When the band of the antisymmetric Ga-N stretch of N bonded to two C and two Ga (mixed with the skeletal bend at N bonded to two C and two Ga; skeletal bend at Ga bonded to N and three O; one mode per cell) at the reacting site after the step SiMe3(NMe2) → SiMe3* + NMe2* on Ga₂O₃(010) (β phase, clean surface) (A_cell = 1.4 nm²) is calculated with r²SCAN+rVV10 (remark: not checked against measurements; the product may have lower forms), the absolute IR intensity A per cell (E-field perpendicular to the surface) is 3.4 km/mol.
When the reaction IrCp(CO)2* → Ir(cyclo[CCHCHCHCH])(CO)2* + H* on Ir(111) precovered with 5.6 NH per nm² (lateral cell area: 1.61 nm²) is calculated with harmonic transition-state theory on RPBE//rev-vdW-DF2 (remark: the layer rearranges into a lower form than its reference; the layer has a lower arrangement that the search missed; counts from the reactant's rearranged layer; the top may be too high, as its layer is in a higher form than the reactant's; the search may have missed a lower arrangement of the layer; may be too fast, as any rise to the separated fragments isn't counted), the log10(kf/s⁻¹) at 200 °C is -2.7, the log10(kf/s⁻¹) at 300 °C is 0.0 and the log10(kf/s⁻¹) at 400 °C is 1.9.
We ran B2GP-PLYP-D3(BJ)//ωB97X-D3(BJ) on gaseous AlMe2(hmds) (name: (bis(trimethylsilyl)amido)dimethylaluminium) (remark: not checked against measurements) and found that its adiabatic ionization potential is 7.97 eV.
When a surface Hf atom (bonded to 5 O and N, and to S of the adsorbate; 1.3 Å below the adsorbate-free surface's top heavy atom) beside intact adsorbed H2S on aminated monoclinic HfO2(001), with 3.8 bridging NH2 and 3.8 bridging OH per nm² (coverage 0.95 per nm²) is calculated with PBEsol ΔSCF on r²SCAN+rVV10 geometries (remark: its lab check passed, but had no case like this; the surface is metastable, as it has a lower form; its calibration, in a metal, may not carry over; less sure for a transition metal in a compound), the Hf 4f7/2 binding energy (referenced to the vacuum level of the adsorbate-free surface, calibrated to one measured line) is 20.23 eV.